Relaxed structures from a DFT study of interstitial B at the Si core of the basal 90° Shockley partial in SiC (P63mc)

They can include metastable forms and reference structures, such as a clean host or a free molecule. Learned potentials proposed many of the starting structures, and made any amorphous part.

The defect in the dipole's cell (BC448Si448, charge +3), relaxed in r2SCAN:
897
Lattice="19.5304 -20.1947 -1.4829 17.7455 20.1947 1.5496 0 0 12.3107" pbc="T T T"
C 7.011 -2.98 -0.083
Si 5.334 -2.254 -0.1
C 19.113 -17.967 -0.018
Si 20.914 -17.343 -0.024
C 15.696 -15.417 0.002
C 20.989 -15.45 -0.003
Si 17.475 -14.793 0.003
Si 22.782 -14.828 0
C 17.502 -12.904 0.019
C 22.816 -12.921 0.024
Si 15.741 -12.268 0.023
Si 21.044 -12.287 0.024
Si 26.39 -12.322 0.046
C 10.428 -10.413 0.026
C 15.736 -10.393 0.036
C 21.051 -10.39 0.04
Si 13.962 -9.773 0.036
Si 19.271 -9.76 0.041
Si 24.617 -9.756 0.047
C 8.646 -7.952 0.005
Si 10.418 -7.354 0.038
C 31.808 -5.31 0.032
Si 6.934 -4.852 -0.032
C 33.739 -2.81 0.008
C 28.194 -2.613 0.023
Si 31.985 -2.149 0.008
C 26.398 -10.399 0.051
C 13.939 -7.898 0.052
C 19.247 -7.863 0.057
C 24.614 -7.833 0.058
C 29.973 -7.824 0.056
Si 15.692 -7.256 0.059
Si 21.016 -7.235 0.061
Si 26.395 -7.194 0.066
C 10.41 -5.507 0.061
C 15.641 -5.374 0.08
C 20.963 -5.341 0.075
C 26.386 -5.26 0.072
Si 12.136 -4.817 0.082
Si 17.385 -4.728 0.082
Si 22.725 -4.701 0.082
Si 28.18 -4.589 0.054
C 12.082 -2.933 0.128
C 17.272 -2.835 0.101
C 22.614 -2.802 0.101
Si 15.474 -2.218 0.115
Si 20.779 -2.192 0.099
Si 26.284 -2.103 0.107
C 15.252 -0.333 0.141
C 20.585 -0.306 0.109
Si 18.763 0.325 0.11
Si 24.083 0.398 0.129
Si 10.318 -2.407 0.154
C 26.062 -0.212 0.192
Si 13.423 0.28 0.192
C 9.896 -0.573 0.451
C 8.309 -0.559 1.102
Si 7.89 -2.391 1.442
C 2.933 -0.318 1.421
C 29.684 -0.204 1.442
Si 4.764 0.292 1.37
C 4.942 2.184 1.434
Si 6.782 2.766 1.44
Si 18.262 -17.327 1.524
C 23.661 -15.471 1.535
C 18.334 -15.438 1.538
Si 14.844 -14.764 1.545
Si 20.119 -14.81 1.539
Si 7.765 -7.348 1.538
C 7.778 -5.495 1.522
C 4.437 -2.876 1.451
Si 2.716 -2.214 1.457
Si 34.681 -2.184 1.546
Si 29.232 -2.076 1.546
C 34.9 -0.29 1.529
Si 36.705 0.336 1.524
Si 31.499 0.403 1.509
C 31.603 2.286 1.536
Si 33.389 2.897 1.539
C 6.823 4.676 1.495
Si 10.432 10.427 1.546
C 15.798 12.312 1.534
C 21.099 12.283 1.535
Si 17.586 12.932 1.53
Si 22.871 12.888 1.535
Si 12.246 12.973 1.532
C 17.643 14.826 1.511
C 22.908 14.763 1.513
Si 14.107 15.484 1.512
Si 19.438 15.452 1.505
C 19.555 17.349 1.476
Si 17.817 17.997 1.481
C 14.86 -12.888 1.558
C 20.153 -12.911 1.558
C 25.489 -12.946 1.577
Si 13.095 -12.261 1.561
Si 18.387 -12.279 1.561
Si 23.714 -12.299 1.568
C 13.088 -10.402 1.572
C 18.388 -10.392 1.577
C 23.725 -10.39 1.582
Si 11.312 -9.802 1.569
Si 16.613 -9.761 1.579
Si 21.941 -9.758 1.582
Si 27.291 -9.756 1.593
C 11.3 -7.944 1.578
C 16.585 -7.874 1.595
C 21.927 -7.85 1.596
C 27.296 -7.821 1.597
Si 13.051 -7.295 1.593
Si 18.347 -7.243 1.599
Si 23.702 -7.216 1.6
Si 29.079 -7.179 1.596
C 13.016 -5.423 1.617
C 18.29 -5.355 1.616
C 23.666 -5.309 1.611
C 29.095 -5.236 1.583
Si 9.54 -4.916 1.601
Si 14.747 -4.751 1.624
Si 20.044 -4.717 1.617
Si 25.442 -4.651 1.617
Si 30.933 -4.665 1.576
C 19.928 -2.823 1.632
C 31.011 -2.759 1.554
C 25.369 -2.738 1.627
Si 18.114 -2.202 1.639
Si 23.494 -2.166 1.631
C 17.917 -0.317 1.647
Si 21.428 0.343 1.638
C 10.511 2.086 1.646
C 15.938 2.203 1.639
C 21.258 2.229 1.62
C 26.445 2.387 1.628
Si 12.303 2.769 1.643
Si 17.696 2.84 1.625
Si 22.988 2.882 1.624
Si 28.168 3.049 1.58
C 12.238 4.674 1.6
C 17.615 4.728 1.6
C 22.927 4.757 1.594
C 28.183 4.879 1.558
Si 8.629 5.283 1.561
Si 14.02 5.332 1.598
Si 19.376 5.368 1.595
Si 24.666 5.431 1.586
Si 29.954 5.468 1.562
C 8.637 7.219 1.555
C 13.992 7.242 1.575
C 19.34 7.258 1.576
C 24.647 7.295 1.572
C 29.956 7.327 1.569
Si 12.205 7.861 1.568
Si 17.558 7.882 1.573
Si 22.869 7.896 1.573
Si 28.181 7.931 1.57
C 12.207 9.781 1.551
C 17.55 9.773 1.555
C 22.857 9.764 1.56
Si 15.777 10.408 1.551
Si 21.088 10.398 1.554
Si 26.396 10.383 1.566
C 9.557 -3.087 1.665
C 14.648 -2.859 1.652
Si 12.863 -2.259 1.676
C 23.276 -0.281 1.651
Si 16.099 0.311 1.669
C 12.575 -0.376 1.758
Si 10.703 0.186 1.89
Si 26.686 0.559 1.872
Si 7.494 0.206 2.749
C 5.621 -0.36 2.88
Si 28.854 0.574 2.905
Si 6.934 -4.852 3.046
C 7.011 -2.98 2.994
Si 5.334 -2.254 2.977
C 32.26 -0.263 3.049
Si 2.083 0.322 2.971
C 7.688 2.105 2.969
C 2.247 2.214 2.992
Si 4.063 2.825 2.982
Si 5.934 5.329 3.036
C 20.288 14.807 3.048
Si 22.071 15.422 3.043
Si 16.783 15.465 3.048
C 16.898 17.363 3.026
C 19.11 -17.967 3.06
Si 20.912 -17.344 3.053
C 15.695 -15.419 3.079
C 20.988 -15.45 3.074
Si 17.472 -14.795 3.08
Si 22.782 -14.828 3.078
C 17.501 -12.905 3.097
C 22.816 -12.921 3.101
Si 15.741 -12.268 3.1
Si 21.044 -12.287 3.101
Si 26.39 -12.32 3.123
C 10.428 -10.415 3.105
C 15.736 -10.393 3.114
C 21.051 -10.39 3.116
C 26.399 -10.397 3.127
Si 13.962 -9.774 3.115
Si 19.271 -9.759 3.118
Si 24.618 -9.754 3.124
C 8.646 -7.952 3.083
C 13.939 -7.898 3.13
C 19.248 -7.863 3.134
C 24.614 -7.832 3.135
C 29.971 -7.821 3.133
Si 10.418 -7.354 3.116
Si 15.692 -7.256 3.137
Si 21.017 -7.234 3.137
Si 26.395 -7.187 3.136
C 10.41 -5.507 3.139
C 26.383 -5.257 3.144
C 31.811 -5.312 3.118
Si 28.178 -4.582 3.121
C 33.74 -2.809 3.09
C 28.174 -2.595 3.097
Si 31.982 -2.152 3.088
Si 34.066 0.356 3.064
C 34.217 2.244 3.074
C 29.027 2.413 3.077
Si 9.546 2.691 3.138
Si 30.787 2.965 3.082
C 9.53 4.627 3.117
C 14.936 4.712 3.141
C 20.278 4.737 3.135
C 25.55 4.83 3.129
C 30.82 4.827 3.091
Si 11.321 5.295 3.13
Si 16.707 5.356 3.135
Si 22.028 5.385 3.131
Si 27.3 5.482 3.104
C 11.312 7.222 3.109
C 16.671 7.254 3.115
C 21.998 7.266 3.114
C 27.296 7.332 3.107
Si 9.532 7.86 3.094
Si 14.884 7.873 3.111
Si 20.219 7.886 3.112
Si 25.519 7.917 3.111
C 9.537 9.79 3.084
C 14.882 9.776 3.093
C 20.208 9.767 3.096
C 25.51 9.772 3.105
Si 13.106 10.416 3.088
Si 18.438 10.405 3.091
Si 23.736 10.388 3.097
C 13.124 12.334 3.074
C 18.456 12.3 3.073
C 23.738 12.258 3.079
Si 14.922 12.944 3.071
Si 20.235 12.919 3.07
C 14.974 14.843 3.054
C 15.641 -5.374 3.158
C 20.965 -5.34 3.151
Si 12.136 -4.817 3.16
Si 17.385 -4.727 3.158
Si 22.728 -4.699 3.151
C 12.082 -2.933 3.206
C 17.272 -2.835 3.176
C 22.621 -2.801 3.162
Si 10.318 -2.407 3.232
Si 15.474 -2.218 3.192
Si 20.783 -2.19 3.166
Si 26.226 -2.084 3.182
C 15.252 -0.333 3.217
C 20.58 -0.305 3.168
Si 18.762 0.325 3.178
Si 24.046 0.372 3.226
C 13.245 2.172 3.193
C 18.606 2.216 3.164
C 23.871 2.258 3.165
Si 15.016 2.82 3.174
Si 20.351 2.855 3.157
Si 25.566 2.977 3.16
C 25.845 -0.228 3.316
Si 13.423 0.28 3.268
C 9.896 -0.573 3.529
C 8.31 -0.559 4.179
Si 4.765 0.292 4.449
C 4.438 -2.876 4.529
Si 7.89 -2.391 4.52
Si 2.717 -2.214 4.535
C 2.935 -0.318 4.5
C 29.615 -0.18 4.471
C 4.942 2.184 4.512
Si 6.782 2.766 4.518
C 18.015 19.892 4.543
Si 18.258 -17.327 4.6
C 23.66 -15.471 4.612
C 18.333 -15.438 4.616
Si 14.842 -14.765 4.62
Si 20.117 -14.81 4.616
C 14.859 -12.889 4.636
C 20.153 -12.912 4.636
Si 13.094 -12.264 4.637
Si 18.386 -12.279 4.638
Si 23.713 -12.299 4.645
Si 11.312 -9.802 4.647
Si 7.766 -7.349 4.616
C 7.778 -5.495 4.599
C 30.993 -2.749 4.632
Si 34.676 -2.183 4.624
Si 29.209 -2.043 4.606
C 34.887 -0.289 4.604
Si 36.697 0.337 4.6
Si 31.421 0.401 4.562
C 31.597 2.283 4.607
Si 33.377 2.892 4.614
Si 28.173 3.041 4.623
C 6.823 4.676 4.573
C 28.18 4.877 4.631
Si 8.629 5.284 4.638
Si 29.954 5.465 4.633
C 8.637 7.22 4.632
C 29.955 7.325 4.646
Si 12.205 7.863 4.646
Si 28.181 7.929 4.648
C 12.207 9.782 4.629
C 17.55 9.773 4.633
C 22.856 9.765 4.638
Si 10.431 10.434 4.623
Si 15.777 10.408 4.629
Si 21.088 10.398 4.632
Si 26.396 10.383 4.643
C 15.798 12.313 4.613
C 21.099 12.283 4.613
Si 17.586 12.932 4.609
Si 22.871 12.888 4.613
Si 12.243 12.974 4.612
C 17.643 14.826 4.59
C 22.908 14.763 4.591
Si 14.105 15.485 4.592
Si 19.438 15.452 4.583
C 19.555 17.349 4.554
Si 17.817 17.996 4.561
C 25.489 -12.946 4.654
C 13.087 -10.404 4.65
C 18.388 -10.392 4.654
C 23.724 -10.39 4.658
Si 16.613 -9.761 4.656
Si 21.939 -9.759 4.658
Si 27.291 -9.755 4.668
C 11.3 -7.944 4.655
C 16.585 -7.873 4.672
C 21.924 -7.852 4.673
C 27.294 -7.819 4.673
Si 13.051 -7.295 4.67
Si 18.347 -7.243 4.675
Si 23.698 -7.219 4.674
Si 29.075 -7.173 4.667
C 13.016 -5.423 4.695
C 18.29 -5.355 4.693
C 23.658 -5.315 4.687
C 29.087 -5.226 4.666
Si 9.541 -4.916 4.679
Si 14.747 -4.75 4.701
Si 20.044 -4.716 4.692
Si 25.431 -4.66 4.682
Si 30.924 -4.655 4.653
C 9.557 -3.087 4.743
C 14.649 -2.858 4.73
C 19.928 -2.821 4.704
C 25.339 -2.761 4.703
Si 18.115 -2.201 4.713
Si 23.466 -2.165 4.705
C 17.917 -0.315 4.721
C 23.182 -0.287 4.725
Si 16.099 0.311 4.744
Si 21.388 0.34 4.714
C 10.511 2.086 4.724
C 15.937 2.203 4.716
C 21.244 2.229 4.699
C 26.438 2.382 4.694
Si 12.303 2.769 4.72
Si 17.695 2.84 4.701
Si 22.974 2.883 4.694
C 12.238 4.674 4.678
C 17.615 4.727 4.677
C 22.921 4.76 4.673
Si 14.02 5.332 4.675
Si 19.375 5.368 4.671
Si 24.66 5.434 4.665
C 13.992 7.242 4.653
C 19.34 7.258 4.653
C 24.645 7.298 4.654
Si 17.557 7.882 4.651
Si 22.868 7.897 4.651
Si 12.864 -2.259 4.754
C 12.577 -0.376 4.835
Si 26.605 0.54 4.907
Si 10.704 0.186 4.968
Si 7.495 0.206 5.826
C 5.622 -0.36 5.958
Si 2.081 0.322 6.048
Si 28.817 0.583 5.966
C 7.688 2.105 6.046
C 19.108 -17.967 6.136
Si 20.911 -17.344 6.13
Si 6.935 -4.852 6.123
C 7.011 -2.98 6.072
Si 5.335 -2.254 6.055
C 32.232 -0.254 6.109
Si 34.045 0.358 6.133
C 2.246 2.213 6.069
C 29.018 2.415 6.138
Si 4.063 2.825 6.059
Si 30.782 2.963 6.146
Si 5.934 5.329 6.113
Si 14.922 12.945 6.149
Si 20.235 12.919 6.148
C 14.972 14.845 6.135
C 20.289 14.807 6.126
Si 22.072 15.422 6.121
Si 16.782 15.466 6.127
C 16.895 17.365 6.106
C 20.987 -15.45 6.151
C 15.695 -15.416 6.156
Si 17.473 -14.793 6.158
Si 22.781 -14.829 6.155
C 17.502 -12.904 6.175
C 22.816 -12.922 6.178
Si 15.74 -12.269 6.176
Si 21.043 -12.288 6.178
Si 26.389 -12.322 6.199
C 10.428 -10.417 6.183
C 15.736 -10.394 6.192
C 21.051 -10.392 6.194
C 26.398 -10.399 6.204
Si 13.963 -9.774 6.192
Si 19.27 -9.76 6.196
Si 24.616 -9.757 6.2
C 8.647 -7.953 6.161
C 13.939 -7.899 6.207
C 19.246 -7.864 6.212
C 24.612 -7.834 6.212
C 29.971 -7.819 6.207
Si 10.418 -7.354 6.194
Si 15.693 -7.256 6.214
Si 21.013 -7.236 6.213
Si 26.392 -7.192 6.208
C 10.41 -5.507 6.217
C 15.641 -5.373 6.235
C 20.959 -5.342 6.229
C 26.377 -5.26 6.218
C 31.802 -5.305 6.198
Si 12.136 -4.817 6.237
Si 17.386 -4.727 6.236
Si 22.72 -4.704 6.226
Si 28.162 -4.567 6.19
C 22.601 -2.806 6.239
C 33.726 -2.805 6.169
C 28.149 -2.578 6.181
Si 20.769 -2.188 6.244
Si 26.195 -2.104 6.236
Si 31.965 -2.14 6.159
C 18.6 2.216 6.244
C 34.212 2.245 6.15
C 23.859 2.256 6.239
Si 9.546 2.691 6.216
Si 20.344 2.857 6.234
Si 25.561 2.972 6.215
C 9.53 4.627 6.195
C 14.936 4.712 6.219
C 20.274 4.738 6.214
C 25.549 4.822 6.209
C 30.817 4.825 6.166
Si 11.321 5.295 6.208
Si 16.707 5.355 6.213
Si 22.024 5.387 6.208
Si 27.303 5.47 6.18
C 11.312 7.222 6.186
C 16.672 7.254 6.193
C 21.996 7.267 6.192
C 27.296 7.323 6.186
Si 9.532 7.86 6.171
Si 14.884 7.874 6.189
Si 20.217 7.886 6.19
Si 25.52 7.916 6.19
C 9.537 9.79 6.161
C 14.881 9.776 6.171
C 20.207 9.768 6.174
C 25.511 9.771 6.183
Si 13.106 10.417 6.166
Si 18.438 10.405 6.169
Si 23.737 10.387 6.174
C 13.124 12.335 6.154
C 18.457 12.3 6.15
C 23.738 12.258 6.157
C 12.082 -2.933 6.283
C 17.275 -2.833 6.254
Si 10.319 -2.407 6.31
Si 15.476 -2.217 6.27
C 15.255 -0.332 6.296
C 20.554 -0.305 6.253
C 25.721 -0.266 6.322
Si 13.424 0.28 6.346
Si 18.749 0.325 6.259
Si 23.954 0.366 6.27
C 13.245 2.172 6.271
Si 15.016 2.82 6.252
C 9.897 -0.573 6.606
C 8.31 -0.559 7.257
Si 4.764 0.292 7.525
C 4.438 -2.876 7.606
Si 7.89 -2.391 7.597
Si 2.717 -2.213 7.612
C 2.934 -0.318 7.577
C 29.608 -0.119 7.564
Si 31.424 0.421 7.625
C 4.942 2.184 7.589
Si 6.782 2.766 7.595
C 6.823 4.676 7.65
C 19.555 17.35 7.632
Si 17.815 17.997 7.638
C 18.009 19.893 7.619
Si 18.26 -17.326 7.678
C 23.66 -15.471 7.69
C 18.333 -15.437 7.694
Si 14.844 -14.766 7.698
Si 20.118 -14.81 7.694
C 14.858 -12.89 7.713
C 20.153 -12.912 7.714
C 25.489 -12.947 7.732
Si 13.094 -12.265 7.714
Si 18.387 -12.279 7.716
Si 23.713 -12.301 7.722
C 13.087 -10.405 7.727
C 18.388 -10.392 7.732
C 23.723 -10.392 7.735
Si 11.313 -9.802 7.724
Si 16.613 -9.761 7.734
Si 21.937 -9.761 7.736
Si 27.289 -9.765 7.745
C 11.3 -7.944 7.733
Si 7.766 -7.349 7.693
Si 13.051 -7.294 7.748
Si 23.692 -7.226 7.749
Si 29.077 -7.209 7.743
C 7.778 -5.495 7.677
C 29.08 -5.219 7.736
Si 25.414 -4.682 7.742
Si 30.926 -4.643 7.734
C 30.964 -2.733 7.717
Si 34.672 -2.181 7.699
Si 29.197 -1.964 7.663
C 34.876 -0.287 7.675
Si 36.693 0.338 7.675
C 31.597 2.295 7.684
Si 33.378 2.898 7.689
Si 28.187 3.014 7.69
C 28.18 4.854 7.714
Si 8.629 5.283 7.715
Si 24.659 5.433 7.741
Si 29.953 5.457 7.708
C 8.637 7.219 7.709
C 13.992 7.242 7.731
C 19.34 7.258 7.732
C 24.645 7.295 7.731
C 29.954 7.319 7.724
Si 12.205 7.862 7.723
Si 17.557 7.881 7.729
Si 22.867 7.897 7.729
Si 28.181 7.926 7.725
C 12.206 9.782 7.707
C 17.55 9.773 7.711
C 22.857 9.764 7.715
Si 10.431 10.429 7.698
Si 15.777 10.408 7.707
Si 21.088 10.398 7.709
Si 26.396 10.382 7.721
C 15.798 12.313 7.69
C 21.099 12.283 7.69
Si 17.586 12.932 7.686
Si 22.871 12.888 7.691
Si 12.244 12.978 7.69
C 17.643 14.826 7.668
C 22.908 14.763 7.668
Si 14.1 15.489 7.67
Si 19.438 15.452 7.661
C 16.585 -7.873 7.75
C 21.921 -7.855 7.75
C 27.29 -7.824 7.75
Si 18.346 -7.243 7.753
C 13.017 -5.423 7.772
C 18.291 -5.354 7.772
C 23.649 -5.323 7.766
Si 9.541 -4.916 7.757
Si 14.748 -4.75 7.779
Si 20.044 -4.716 7.772
C 9.557 -3.087 7.82
C 14.65 -2.858 7.808
C 19.929 -2.821 7.789
C 25.303 -2.782 7.76
Si 12.864 -2.259 7.831
Si 18.114 -2.2 7.795
Si 23.43 -2.167 7.78
C 17.917 -0.315 7.808
C 23.159 -0.287 7.81
Si 16.099 0.311 7.826
Si 21.368 0.34 7.796
Si 26.438 0.521 7.791
C 10.511 2.086 7.802
C 15.936 2.203 7.796
C 21.24 2.23 7.777
C 26.45 2.349 7.761
Si 12.303 2.769 7.798
Si 17.694 2.84 7.782
Si 22.967 2.889 7.765
C 12.238 4.673 7.755
C 17.614 4.727 7.757
C 22.92 4.761 7.75
Si 14.02 5.332 7.753
Si 19.375 5.369 7.75
C 12.577 -0.376 7.913
Si 10.704 0.186 8.045
Si 7.495 0.206 8.904
C 5.622 -0.36 9.035
C 7.011 -2.98 9.149
Si 5.335 -2.254 9.132
Si 2.082 0.322 9.124
C 7.688 2.105 9.124
C 2.246 2.214 9.146
Si 4.063 2.825 9.137
C 19.111 -17.967 9.213
Si 20.913 -17.343 9.207
C 15.697 -15.414 9.236
C 20.988 -15.45 9.229
Si 17.476 -14.791 9.236
Si 22.782 -14.828 9.233
C 8.647 -7.952 9.238
Si 6.935 -4.852 9.201
C 33.726 -2.803 9.243
Si 31.966 -2.139 9.235
C 32.223 -0.248 9.189
Si 34.052 0.363 9.211
Si 28.961 0.575 9.168
C 34.212 2.248 9.228
C 29.015 2.396 9.236
Si 30.793 2.962 9.228
C 30.815 4.82 9.248
Si 5.934 5.328 9.19
Si 9.532 7.857 9.248
C 9.536 9.788 9.238
C 14.881 9.775 9.248
Si 13.106 10.416 9.243
Si 18.438 10.405 9.247
C 13.124 12.334 9.229
C 18.457 12.3 9.228
C 23.739 12.257 9.235
Si 14.923 12.946 9.226
Si 20.235 12.919 9.225
C 14.973 14.846 9.21
C 20.289 14.807 9.204
Si 22.072 15.422 9.199
Si 16.782 15.467 9.203
C 16.892 17.366 9.182
C 17.502 -12.903 9.252
C 22.816 -12.922 9.257
Si 15.74 -12.269 9.254
Si 21.044 -12.288 9.256
Si 26.389 -12.324 9.278
C 10.428 -10.416 9.259
C 15.735 -10.394 9.269
C 21.051 -10.392 9.272
C 26.397 -10.4 9.283
Si 13.963 -9.774 9.269
Si 19.27 -9.76 9.274
Si 24.613 -9.764 9.279
C 13.939 -7.899 9.285
C 19.247 -7.863 9.29
C 24.604 -7.838 9.29
C 29.972 -7.826 9.285
Si 10.418 -7.354 9.271
Si 15.693 -7.256 9.292
Si 21.014 -7.236 9.292
Si 26.382 -7.23 9.292
C 10.41 -5.507 9.294
C 15.641 -5.374 9.313
C 20.962 -5.341 9.309
C 26.354 -5.264 9.302
C 31.806 -5.307 9.267
Si 12.136 -4.817 9.315
Si 28.154 -4.822 9.282
Si 17.385 -4.727 9.315
Si 22.723 -4.704 9.312
C 17.274 -2.834 9.334
C 22.612 -2.803 9.334
Si 15.475 -2.217 9.348
Si 20.773 -2.189 9.332
Si 26.075 -2.214 9.32
C 28.055 -2.113 9.266
B 27.335 -0.506 9.293
C 20.57 -0.304 9.349
Si 18.755 0.326 9.347
Si 23.949 0.392 9.331
C 13.245 2.172 9.349
C 18.603 2.216 9.325
C 23.864 2.262 9.307
Si 9.546 2.69 9.293
Si 15.016 2.82 9.331
Si 20.348 2.856 9.315
Si 25.567 2.969 9.293
C 9.53 4.627 9.272
C 14.936 4.712 9.297
C 20.276 4.738 9.294
C 25.552 4.816 9.277
Si 11.321 5.294 9.285
Si 16.707 5.355 9.291
Si 22.025 5.387 9.287
Si 27.305 5.467 9.256
C 11.312 7.221 9.264
C 16.671 7.254 9.271
C 21.997 7.266 9.271
C 27.297 7.319 9.263
Si 14.884 7.873 9.267
Si 20.218 7.886 9.268
Si 25.52 7.914 9.267
C 20.208 9.767 9.251
C 25.511 9.769 9.26
Si 23.737 10.387 9.252
C 12.082 -2.933 9.361
Si 10.319 -2.407 9.387
C 15.253 -0.332 9.375
C 25.716 -0.268 9.374
Si 13.424 0.28 9.425
C 9.896 -0.574 9.684
C 8.309 -0.559 10.334
Si 4.764 0.292 10.603
C 4.438 -2.876 10.684
Si 7.89 -2.391 10.675
Si 2.717 -2.213 10.69
C 2.934 -0.318 10.653
C 34.887 -0.287 10.749
C 29.7 -0.145 10.738
Si 36.699 0.338 10.75
C 4.942 2.184 10.667
Si 6.782 2.765 10.673
C 6.823 4.676 10.728
C 17.644 14.826 10.744
C 22.908 14.763 10.746
Si 14.104 15.489 10.745
Si 19.438 15.452 10.738
C 19.555 17.35 10.709
Si 17.816 17.997 10.714
C 18.01 19.893 10.692
Si 18.266 -17.325 10.757
C 23.66 -15.471 10.768
C 18.335 -15.437 10.771
Si 14.847 -14.765 10.778
Si 20.12 -14.809 10.772
C 14.857 -12.89 10.791
C 20.154 -12.911 10.792
C 25.489 -12.947 10.81
Si 13.094 -12.263 10.793
Si 18.387 -12.278 10.794
Si 23.713 -12.301 10.801
C 13.087 -10.403 10.804
C 18.388 -10.392 10.81
C 23.723 -10.391 10.816
Si 11.312 -9.802 10.801
Si 16.613 -9.761 10.811
Si 21.938 -9.76 10.815
Si 27.289 -9.766 10.827
C 11.3 -7.944 10.81
C 16.585 -7.874 10.828
C 21.923 -7.853 10.829
C 27.291 -7.826 10.83
Si 7.766 -7.349 10.771
Si 13.051 -7.294 10.825
Si 18.347 -7.243 10.832
Si 23.696 -7.223 10.836
Si 29.08 -7.215 10.828
C 7.778 -5.495 10.754
C 13.016 -5.423 10.85
C 18.291 -5.355 10.85
C 23.657 -5.317 10.847
C 29.089 -5.233 10.819
Si 9.54 -4.916 10.834
Si 30.935 -4.654 10.802
C 30.982 -2.745 10.778
Si 34.677 -2.182 10.774
Si 29.222 -1.999 10.814
Si 31.513 0.421 10.759
C 31.608 2.297 10.773
C 26.454 2.361 10.823
Si 33.392 2.903 10.772
Si 28.18 3.026 10.774
C 12.238 4.673 10.833
C 17.615 4.728 10.835
C 22.926 4.759 10.828
C 28.183 4.859 10.794
Si 8.629 5.283 10.793
Si 14.02 5.332 10.831
Si 19.376 5.369 10.829
Si 24.665 5.429 10.819
Si 29.953 5.461 10.787
C 8.637 7.219 10.787
C 13.992 7.241 10.808
C 19.34 7.258 10.81
C 24.647 7.292 10.807
C 29.954 7.32 10.802
Si 12.206 7.86 10.801
Si 17.557 7.881 10.807
Si 22.869 7.895 10.806
Si 28.181 7.928 10.802
C 12.207 9.78 10.784
C 17.55 9.772 10.789
C 22.858 9.763 10.793
Si 10.432 10.424 10.776
Si 15.777 10.408 10.784
Si 21.089 10.397 10.787
Si 26.396 10.383 10.798
C 15.799 12.312 10.767
C 21.1 12.282 10.768
Si 17.587 12.932 10.763
Si 22.872 12.888 10.768
Si 12.246 12.974 10.765
Si 14.747 -4.75 10.857
Si 20.044 -4.717 10.852
Si 25.423 -4.674 10.874
C 9.557 -3.087 10.898
C 14.649 -2.858 10.885
C 19.929 -2.822 10.869
C 25.334 -2.763 10.902
Si 12.863 -2.259 10.909
Si 18.114 -2.202 10.874
Si 23.457 -2.167 10.881
C 17.917 -0.316 10.887
C 23.248 -0.28 10.904
Si 16.099 0.311 10.905
Si 21.407 0.344 10.888
Si 26.517 0.535 10.877
C 10.511 2.086 10.879
C 15.938 2.203 10.874
C 21.255 2.229 10.857
Si 12.303 2.769 10.876
Si 17.696 2.84 10.86
Si 22.982 2.887 10.852
C 12.576 -0.376 10.991
Si 10.703 0.185 11.123
Si 7.494 0.206 11.982
C 5.621 -0.36 12.113
Si 2.082 0.322 12.202
C 7.687 2.105 12.202
C 2.247 2.214 12.224
Si 4.063 2.825 12.215
C 32.291 -0.259 12.288
Si 34.085 0.356 12.299
Si 29.149 0.616 12.256
C 34.221 2.246 12.308
C 28.998 2.401 12.326
Si 30.81 2.974 12.317
C 30.812 4.825 12.327
Si 5.934 5.328 12.269
Si 27.305 5.476 12.336
C 11.312 7.221 12.342
C 16.671 7.254 12.348
C 21.998 7.265 12.348
C 27.297 7.326 12.339
Si 9.532 7.857 12.327
Si 14.884 7.873 12.344
Si 20.218 7.886 12.345
Si 25.52 7.916 12.343
C 9.537 9.788 12.316
C 14.882 9.775 12.326
C 20.208 9.767 12.329
C 25.511 9.771 12.337
Si 13.106 10.415 12.32
Si 18.438 10.405 12.324
Si 23.737 10.387 12.33
C 13.124 12.333 12.305
C 18.457 12.3 12.305
C 23.739 12.258 12.312
Si 14.923 12.945 12.302
Si 20.235 12.919 12.303
C 14.974 14.845 12.285
C 20.289 14.807 12.281
Si 22.072 15.422 12.276
Si 16.783 15.466 12.28
C 16.895 17.365 12.258
C 13.245 2.172 12.427
C 18.608 2.216 12.401
C 23.886 2.263 12.39
Si 9.546 2.691 12.371
Si 15.016 2.82 12.408
Si 20.353 2.856 12.393
Si 25.585 2.965 12.393
C 9.529 4.627 12.35
C 14.936 4.712 12.375
C 20.278 4.737 12.37
C 25.559 4.817 12.354
Si 11.321 5.294 12.363
Si 16.707 5.356 12.369
Si 22.028 5.385 12.366
C 18.011 19.893 13.771
